TmAuAl4Ge2 in R-3m / r²SCAN (remark: 4f moments left out) / net moment 0.0 μB per atom